- δ′-NbN [P63/mmc, #194], Ta_Nb center, 1 in 18: AM05 DOS within ~0.4 eV of E_F 0.214 states/eV per atom
- Hf2 N4 Ti1 Zr1 [P-1, #2], S_N center (next to 3 Hf, 1 Ti and 2 Zr), 1 in 16: r2SCAN DOS within ~0.4 eV of E_F 0.366 states/eV per atom